Calculations on PbCdSnSe3 (space group P3m1) with RPA@r2SCAN yield an enthalpy of formation of -0.5 eV atom⁻¹. With r2SCAN, we obtain for SrMg2O3 (space group Immm, orthorhombic) (remark: without LO-TO splitting) an ω_max(Γ) of 564 cm⁻¹. Calculations on Ti2PdTe3Se3 (space group R3, rhombohedral) (on the lattice of PdPt2Te3Se3) with HSE06 yield a density of states within about 0.2 eV of the Fermi energy of 0.413 states/eV per atom. With r2SCAN, we obtain for Mg2CoSn (space group P63/mmc, hexagonal) (-1% uniaxial strain along [11-20]) a unit-cell edge length a of 4.396 Å, a unit cell dimension c of 8.673 Å, a ρ_calc of 5.216 g cm⁻³, an avg. NN distance rNN of 2.679 Å, a shortest Co–neighbor distance in the first coordination shell of 2.524 Å and a longest center-to-vertex distance in the Co coordination polyhedron of 2.974 Å. With PBEsol, we obtain for TiSnPt2S7Te (space group Cm) a vt (polycrystal) of 2.072 km/s and a Debye temperature (elastic) of 248.3 K. Calculations on Y6AlGaC2 (space group Fm-3m, cubic) with MS-B86bl yield a cell volume per atom of 23 Å3/atom. When unstrained ZnS (8H, P63mc) is measured, the band gap is 3.83 eV. With GW (G0W0 from r2SCAN), we obtain for 8H-zinc sulfide (+1.6% biaxial strain in the (11-20) plane, other dimensions held) a calculated lowest direct band-gap energy E_dir of 3.438 eV. Calculations on NbTiMo2 (space group Imm2) with LDA yield a density of states within about 0.2 eV of the Fermi energy of 0.888 states/eV per atom and an average Fermi velocity of 4.161 10⁵ m/s.